Calculated properties

| crystal | system | functional | remark | result |
|---|---|---|---|---|
| a-In–Ga–Zn–O with cation ratio In:Ga:Zn = 1:3:2 | Zn atom (bonded to 4 O; 3.83 Å from the defect) at an O vacancy (charge 0; the missing O was bonded to 1 In, 1 Ga and 2 Zn; nearest metals Ga at 1.4 Å, Zn at 1.4 Å, In at 2.5 Å, Zn at 2.7 Å and Zn at 3.4 Å) | r2SCAN | such values missed their lab check; a learned potential made the glass | nuclear quadrupole coupling constant C_Q of ⁶⁷Zn 9.1 MHz; EFG tensor asymmetry 0.42 |
| amorphous In-Ga-Zn oxide (In:Ga:Zn = 1:1:2) | Zn atom (bonded to 3 O and 1 H; to 4 O without the defect; 1.77 Å from the defect) at an O vacancy holding one H (charge +1; as H on metal; the missing O was bonded to 1 In, 1 Ga and 2 Zn; nearest metals Zn at 2.0 Å, Zn at 2.0 Å, In at 2.2 Å, Ga at 2.5 Å and Zn at 3.4 Å) | LAK on r2SCAN geometries | such values missed their lab check; a learned potential made the glass | nuclear quadrupole coupling constant C_Q of ⁶⁷Zn -23.6 MHz |
| amorphous InGaZnO4 (cooled at 270 K/ps) | Zn atom (bonded to 4 O; 3.30 Å from the defect) at an O vacancy holding one H (charge +1; as H on metal; the missing O was bonded to 2 In and 1 Ga; nearest metals Ga at 1.9 Å, In at 2.3 Å, In at 2.6 Å, Zn at 2.8 Å and In at 3.1 Å) | LAK on r2SCAN geometries | such values missed their lab check; a learned potential made the glass | nuclear quadrupole coupling constant C_Q of ⁶⁷Zn 44.3 MHz |
| amorphous In-Ga-Zn oxide (In:Ga:Zn = 2:3:1) | Zn atom (bonded to 4 O; 2.85 Å from the defect) at interstitial H (charge -1; as H on metal; nearest metals In at 1.8 Å, Ga at 1.8 Å, Zn at 2.8 Å, Ga at 3.0 Å and In at 3.1 Å) | LAK on r2SCAN geometries | such values missed their lab check; a learned potential made the glass; usually not the lowest form at this charge | nuclear quadrupole coupling constant C_Q of ⁶⁷Zn -27.4 MHz |
| a-In–Ga–Zn–O with cation ratio In:Ga:Zn = 1:3:6 | Zn atom (bonded to 4 O; to 5 O without the defect; 2.88 Å from the defect) at interstitial H (charge -1; as H on metal; nearest metals Zn at 1.6 Å, Zn at 1.7 Å, Ga at 2.3 Å, Zn at 2.9 Å and Zn at 3.0 Å) | r2SCAN | such values missed their lab check; a learned potential made the glass; usually not the lowest form at this charge | nuclear quadrupole coupling constant C_Q of ⁶⁷Zn 13.3 MHz; EFG tensor asymmetry 0.78 |
| gallium zinc oxide (amorphous, 1 Ga per 2 Zn) | Zn atom (bonded to 4 O; 2.42 Å from the defect) at interstitial H (charge +1; as a hydroxyl; nearest metals Ga at 2.4 Å, Zn at 2.4 Å, Zn at 2.4 Å, Zn at 2.7 Å and Zn at 2.9 Å) | LAK on r2SCAN geometries | such values missed their lab check; a learned potential made the glass; includes a lasting rearrangement of the glass | nuclear quadrupole coupling constant C_Q of ⁶⁷Zn -12.2 MHz |
| a-In–Ga–Zn–O with cation ratio In:Ga:Zn = 5:1:6 | Zn atom (bonded to 5 O; to 4 O without the defect; 2.34 Å from the defect) at an O vacancy holding one H (charge -1; as H on metal; the missing O was bonded to 2 In and 2 Zn; nearest metals Zn at 1.8 Å, In at 2.0 Å, Zn at 2.3 Å, In at 2.7 Å and In at 3.7 Å) | HSE06 on r2SCAN geometries | such values missed their lab check; a learned potential made the glass; it may ionize in a larger cell; metals trap two of the electrons, and in HSE06 such forms are almost never as stable as charge +1 | nuclear quadrupole coupling constant C_Q of ⁶⁷Zn 33.8 MHz |
| a-In–Ga–Zn–O with cation ratio In:Ga:Zn = 2:1:1 | Zn atom (bonded to 4 O at 1.92 to 2.13 Å), defect-free, quenched sample 3 | LAK on r2SCAN geometries | such values missed their lab check; a learned potential made the glass | nuclear quadrupole coupling constant C_Q of ⁶⁷Zn 21.0 MHz |
| amorphous In-Ga-Zn oxide (In:Ga:Zn = 5:1:3) | Zn atom (bonded to 4 O; to 5 O without the defect; 2.19 Å from the defect) at an O vacancy holding one H (charge +1; as H on metal; the missing O was bonded to 3 In and 1 Zn; nearest metals In at 2.0 Å, In at 2.2 Å, Zn at 2.2 Å, In at 2.7 Å and In at 3.5 Å) | HSE06 on r2SCAN geometries | such values missed their lab check; a learned potential made the glass | nuclear quadrupole coupling constant C_Q of ⁶⁷Zn 27.7 MHz |
| amorphous Ga-Zn oxide (Ga:Zn = 1:5) | Zn atom (bonded to 4 O; 3.73 Å from the defect) at an O vacancy (charge 0; the missing O was bonded to 2 Ga and 1 Zn; nearest metals Ga at 1.4 Å, Ga at 1.6 Å, Zn at 1.7 Å, Zn at 3.3 Å and Zn at 3.4 Å) | HSE06 on r2SCAN geometries | such values missed their lab check; a learned potential made the glass | nuclear quadrupole coupling constant C_Q of ⁶⁷Zn -24.4 MHz |
| indium zinc oxide (amorphous, 1 In per 1 Zn) | Zn atom (bonded to 4 O at 1.94 to 2.09 Å) (the lower in coupling of 2 such), defect-free, quenched sample 1 | LAK on r2SCAN geometries | such values missed their lab check; a learned potential made the glass | nuclear quadrupole coupling constant C_Q of ⁶⁷Zn 16.3 MHz |
| a-In–Ga–Zn–O with cation ratio In:Ga:Zn = 4:2:3 | Zn atom (bonded to 4 O at 1.90 to 2.05 Å), defect-free, quenched sample 1 | r2SCAN | such values missed their lab check; a learned potential made the glass | nuclear quadrupole coupling constant C_Q of ⁶⁷Zn 22.8 MHz; EFG tensor asymmetry 0.79 |
| gallium zinc oxide (amorphous, 1 Ga per 1 Zn) | Zn atom (neighbours O at 1.90, 1.95, 2.02 and 2.02 Å; nearest metal Ga at 2.81 Å; 2.21 Å from the defect) at an O vacancy (charge +2; the missing O was bonded to 1 Ga and 2 Zn; nearest metals Ga at 1.8 Å, Zn at 2.1 Å, Zn at 2.2 Å, Ga at 3.2 Å and Zn at 3.5 Å) | HSE06 on r2SCAN geometries | such values missed their lab check; a learned potential made the glass | nuclear quadrupole coupling constant C_Q of ⁶⁷Zn -16.2 MHz; EFG tensor asymmetry 0.83 |
| a-In–Ga–Zn–O with cation ratio In:Ga:Zn = 3:1:2 | Zn atom (bonded to 4 O at 1.91 to 2.26 Å), defect-free, quenched sample 3 | LAK on r2SCAN geometries | such values missed their lab check; a learned potential made the glass | nuclear quadrupole coupling constant C_Q of ⁶⁷Zn 38.0 MHz |
| a-In–Ga–Zn–O with cation ratio In:Ga:Zn = 2:2:1 | Zn atom (bonded to 4 O; 3.67 Å from the defect) at interstitial H (charge -1; as H on metal; nearest metals Zn at 1.6 Å, In at 2.3 Å, In at 2.6 Å, Ga at 3.4 Å and In at 3.6 Å) | LAK on r2SCAN geometries | such values missed their lab check; a learned potential made the glass; usually not the lowest form at this charge | nuclear quadrupole coupling constant C_Q of ⁶⁷Zn 31.0 MHz |
| indium zinc oxide (amorphous, 1 In per 3 Zn) | Zn atom (bonded to 4 O; 2.63 Å from the defect) at interstitial H (charge -1; as H on metal; nearest metals Zn at 1.7 Å, Zn at 1.7 Å, Zn at 2.6 Å, In at 3.0 Å and Zn at 3.1 Å) | LAK on r2SCAN geometries | such values missed their lab check; a learned potential made the glass; usually not the lowest form at this charge; includes a lasting rearrangement of the glass | nuclear quadrupole coupling constant C_Q of ⁶⁷Zn 16.6 MHz |
| a-In–Ga–Zn–O with cation ratio In:Ga:Zn = 1:1:4 | Zn atom (neighbours O at 1.94, 1.97 and 2.03 Å; H at 1.67 Å; nearest metal Zn at 2.78 Å; 1.67 Å from the defect) at an O vacancy holding two H (charge +2; as one H on metal and a hydroxyl; the missing O was bonded to 4 Zn; nearest metals Zn at 2.0 Å, Zn at 2.3 Å, Zn at 2.3 Å, Zn at 2.3 Å and Zn at 3.5 Å) | HSE06 on r2SCAN geometries | such values missed their lab check; a learned potential made the glass; the sign means little, as η is near 1 | nuclear quadrupole coupling constant C_Q of ⁶⁷Zn 15.9 MHz; EFG tensor asymmetry 0.93 |
| a-In–Ga–Zn–O with cation ratio In:Ga:Zn = 2:1:3 | Zn atom (bonded to 4 O at 1.96 to 2.08 Å), defect-free, quenched sample 1 | LAK on r2SCAN geometries | such values missed their lab check; a learned potential made the glass; the sign means little, as η is near 1 | nuclear quadrupole coupling constant C_Q of ⁶⁷Zn 18.8 MHz |
| amorphous In-Zn oxide (In:Zn = 1:5) | Zn atom (bonded to 4 O; 3.99 Å from the defect) at an O vacancy (charge +2; the missing O was bonded to 4 Zn; nearest metals Zn at 2.1 Å, Zn at 2.5 Å, Zn at 2.6 Å, Zn at 2.7 Å and Zn at 3.7 Å) | HSE06 on r2SCAN geometries | such values missed their lab check; a learned potential made the glass; includes a lasting rearrangement of the glass | nuclear quadrupole coupling constant C_Q of ⁶⁷Zn -26.3 MHz |